At the PBEsol level, hexagonal Co3 Ga1 Mg2 (10-10) in P63/mmc, no. 194 (4.2 Å film) shows a magnetization M of 0.59 μ_B/atom.
At the BEEF-vdW level, Ni substituting for In (site 2 of 2) in epsilon-InSe in P-6m2 (1 in 16) shows a net spin magnetic moment per cell of 1.001 μ_B and a maximum local spin moment of 0.726 μ_B.
At the r2SCAN level, a neutral V(Se) center (site 1 of 2) in monoclinic As1 Bi1 La4 Se2 in P2/m, no. 10 (32-atom cell, from the pure elements) shows an energy of formation of 5.05 eV.
At the PET-MAD-S 1.6+D3(BJ) (machine-learned potential) level, a neutral S-on-Zn antisite (site 2 of 2) in MgZn2S3 in P31m (36-atom cell, from the pure elements) shows an energy of formation of 4.28 eV.
At the HISS level, a F(O) center (next to 1 V) in orthorhombic iron orthovanadate in Imma, no. 74 (1 in 16) shows a calculated widest band gap in the vicinity of the Fermi level of 3.567 eV, a calculated HOMO-LUMO energy gap ΔE_HL of 3.567 eV, a net spin magnetic moment per cell of 1 μ_B and a maximum local spin moment of 4.234 μ_B. Measurements on undoped FeVO4 (phase I, P-1) find a band gap of 2.1 eV.
According to HISS, hexagonal Al1 Sb3 Zr5 in P63/mcm, no. 193 has a D(E) averaged from about 0.4 eV below to about 0.4 eV above E_F of 0.343 states/eV per atom.
According to r2SCAN+D3(BJ)-ATM, the (100) surface of Pd2CuAl in I4/mmm (8.0 Å film) has a surface formation energy of 1.97 J m-2.
At the SevenNet-0 (machine-learned potential) level, a neutral B(i) center in monoclinic Al2 B3 In1 N6 in Cm, no. 8 (36-atom cell, from the pure elements) shows an energy of formation of -0.39 eV.
At the HSEsol level, hexagonal Al2 Fe3 Ge1 (10-10) in P63/mmc, no. 194 (12.6 Å film) shows a magnetization M of 1.21 μ_B/atom.
According to rev-vdW-DF2, the (101) surface of MgTaN2 in I41/amd (11.5 Å film) has a work function of 3.27 eV.
According to PBEsol, a (10-10) film of N1 Ti2 Zn1 (about 13 Å thick, with Hf for the outermost Ti) has a work function of 3.88 eV.
According to r2SCAN, a Ge(In) center in orthorhombic In2 P1 Pt8 in Cmmm, no. 65 (1 in 6) has a D(E) averaged from about 0.4 eV below to about 0.4 eV above E_F of 0.385 states/eV per atom.
At the PBEsol level, a neutral Nb(Ta) center in tetragonal Al2 Nb1 Ta1 in P4/mmm, no. 123 (32-atom cell) shows a D(E) averaged from about 0.4 eV below to about 0.4 eV above E_F of 0.492 states/eV per atom.
At the HSEsol level, trigonal Al1 Pd3 Sc2 (10-10) in P-3m1, no. 164 (7.8 Å film) shows a D(E) averaged from about 0.2 eV below to about 0.2 eV above E_F of 0.485 states/eV per atom.
At the LDA level, a neutral V(Cs) center in cubic Br6 Cs2 Ta1 in Fm-3m, no. 225 (36-atom cell, from the pure elements) (remark: doubtful: it includes the strain energy of another functional's geometry) shows an energy of formation of 3.23 eV.
At the HISS level, monoclinic Au1 K1 S3 in C2/c, no. 15 shows an electron effective mass of 0.74 mₑ.
According to r2SCAN, rhombohedral Cu2 Ga1 Ru1 Sc4 (10-10) in R-3m, no. 166 (6.6 Å film) has an avg. NN distance r_NN of 2.646 Å, a film thickness measured between the outermost atomic centers of 5.473 Å and a shortest nearest-neighbor distance of 2.495 Å.
According to BEEF-vdW, tetragonal Pd2 Pt1 Sc1 in P4/mmm, no. 123 has a D(E) averaged from about 0.4 eV below to about 0.4 eV above E_F of 0.675 states/eV per atom.
According to MACE-MPA-0 (machine-learned potential), a N(S) center (next to 1 Cu and 3 In) in rhombohedral copper indium disulfide in R3m, no. 160 (1 in 14) has an energy of substitution of 1.35 eV.
At the r2SCAN level, monoclinic Pd7 Sc3 in C2/m, no. 12 shows a lattice constant a of 14.62 Å, a b lattice parameter of 4.040 Å, a cell parameter along the c axis of 5.610 Å, a density ρ of 9.095 g/cm³, an avg. NN distance r_NN of 2.730 Å and a conventional unit cell angle β of 104.1 degrees.
At the r2SCAN level, rhombohedral Ge13 Si3 in R3m, no. 160 shows a lattice constant a of 3.977 Å and a cell parameter along the c axis of 77.94 Å.
At the HISS level, a (010) film of niobium hemicarbide (about 8 Å thick, with Ti for the outermost Nb) (remark: doubtful: this k-mesh is coarse for a metal) shows a work function of 3.23 eV.
According to HSE06, a (10-11) film of Co2 Ni2 Pt1 (about 9 Å thick (on the ordered crystal's own axes)) has a D(E) averaged from about 0.2 eV below to about 0.2 eV above E_F of 0.279 states/eV per atom, an electron spin polarization in an energy window around E_F of -9.41 % and a maximum local spin moment of 2.361 μ_B.
According to LDA, BaAs3 in C2/m has a calculated bandgap of 0.00 eV.